{"formula": "Sc2Pd9Te", "sg": "P4/mmm", "case": "Se(Te), 1 out of 4", "xc": "PBEsol", "density of states N(E) averaged over approximately EF ± 0.4 eV [states/eV per atom]": 0.627}